Within GGA-PBEsol, ordered Cs<sub>1.5</sub>Rb<sub>0.25</sub>K<sub>0.25</sub>AuP (space group Cm) is found to have a conduction-band effective mass of 0.38 m_e. CaMgTeSO8 (space group P3m1) was studied in vdW-DF3-opt1, where its conduction-band effective mass equals 0.54 m_e. Within optPBE-vdW, Mg4Zr3TiO12 (space group P-1) is found to have a conduction-band effective mass of 1.29 m_e. ordered Hf<sub>0.5</sub>Zr<sub>0.5</sub>S<sub>0.5</sub>Se<sub>1.5</sub> (space group Cm) was studied in DFT-LDA (remark: doubtful), where its conduction-band effective mass equals 0.50 m_e. ordered Al<sub>0.75</sub>Ga<sub>0.25</sub>P<sub>0.5</sub>Sb<sub>0.5</sub> (space group Pm) was studied in r²SCAN, where its conduction-band effective mass equals 0.18 m_e. alpha-ZrNCl (space group Pmmn) was studied in HSE06+D3(BJ) (remark: doubtful), where its conduction-band effective mass equals 0.53 m_e. Sb2 Se1 Te2 (space group P2/m) was studied in HSE06+D3(BJ) (remark: doubtful: the gap is so narrow that the bands may be inverted), where its conduction-band effective mass equals 0.08 m_e. Within r2SCAN+D3(BJ)-ATM, a 2D slab of Cd1 P1 S1 Se2 (space group C2/m) (2 layers thick) is found to have a conduction-band effective mass of 0.21 m_e.